First-principles data

With rSCAN, we obtain for L12 HfRh₃ (pressure: 5 GPa) a density of electronic states g(E) within roughly 0.2 eV on either side of the Fermi level of 0.770 states/eV per atom and a ⟨vF⟩ of 4.818 10⁵ m/s.

Calculations on Li₂AgGe in Fm3̄m with WC+SOC yield a density of electronic states g(E) within roughly 0.2 eV on either side of the Fermi level of 0.297 states/eV per atom and a ⟨vF⟩ of 9.889 10⁵ m/s.

Calculations on TaRe2Mo2P5 in Amm2 (at 7.5 GPa) with rSCAN yield a density of electronic states g(E) within roughly 0.2 eV on either side of the Fermi level of 0.453 states/eV per atom.

With r²SCAN+D3(BJ), we obtain for LaSb₂As₃ in P6̄m2 (+1.5% isotropic strain within the (101̄0) plane) (remark: doubtful) a density of electronic states g(E) within roughly 0.2 eV on either side of the Fermi level of 0.286 states/eV per atom.

Calculations on Ge₂PdNiSi₄ in Pm (at the lattice parameters of Pt₂PdNiSi₄) with PBE yield a density of electronic states g(E) within roughly 0.2 eV on either side of the Fermi level of 0.436 states/eV per atom.

Calculations on β-manganese monoboride (+4.5% isotropic strain within the (001) plane) with LDA (VWN) yield a density of electronic states g(E) within roughly 0.2 eV on either side of the Fermi level of 0.637 states/eV per atom, a spin polarization near the Fermi level of 24.78 % and a largest atomic spin magnetic moment of 1.793 μ_B.

With PBE, we obtain for Co₂NiSi₆ in I4/mmm a density of electronic states g(E) within roughly 0.2 eV on either side of the Fermi level of 0.240 states/eV per atom.

With PW91, we obtain for a 2D slab of ZrTi₃Te₄P₂ (strained +1.5% along both in-plane axes) a density of electronic states g(E) within roughly 0.2 eV on either side of the Fermi level of 0.393 states/eV per atom.

With SCAN, we obtain for NaMoSO in R3m a density of electronic states g(E) within roughly 0.2 eV on either side of the Fermi level of 0.372 states/eV per atom and a ⟨vF⟩ of 4.810 10⁵ m/s.

With AM05, we obtain for HfZr₂N₃ in P3̄m1 a density of electronic states g(E) within roughly 0.2 eV on either side of the Fermi level of 0.315 states/eV per atom.

With PBE, we obtain for CrZrCN in R3m (-0.5% isotropic strain within the (0001) plane) (remark: not the ground state) a density of electronic states g(E) within roughly 0.2 eV on either side of the Fermi level of 0.549 states/eV per atom, a ⟨vF⟩ of 3.122 10⁵ m/s, a spin polarization near the Fermi level of 51.39 % and a largest atomic spin magnetic moment of 2.104 μ_B.

With PBE, we obtain for NbWO4 in Cmmm (remark: doubtful: the average over energy may be far from the value at the Fermi level itself, and can even change the other way) a density of electronic states g(E) within roughly 0.2 eV on either side of the Fermi level of 0.503 states/eV per atom.

With LDA (VWN), we obtain for TaPtGe in P4/nmm (pressure: 2 GPa) a density of electronic states g(E) within roughly 0.2 eV on either side of the Fermi level of 0.675 states/eV per atom.

With PBEsol, we obtain for TaCo₂ in Fd3̄m a density of electronic states g(E) within roughly 0.2 eV on either side of the Fermi level of 1.407 states/eV per atom, a spin polarization near the Fermi level of -16.84 % and a largest atomic spin magnetic moment of 0.292 μ_B.

With PBE, we obtain for Ag₃Pt in Pm3̄m (+2.25% isotropic strain within the (001) plane) (remark: doubtful) a density of electronic states g(E) within roughly 0.2 eV on either side of the Fermi level of 0.271 states/eV per atom.

Calculations on Mn₂PtNi₅ in Pmmm (at the lattice parameters of Mn₂CoNi₅) with PBE yield a density of electronic states g(E) within roughly 0.2 eV on either side of the Fermi level of 1.036 states/eV per atom, a spin polarization near the Fermi level of 16.09 % and a largest atomic spin magnetic moment of 2.952 μ_B.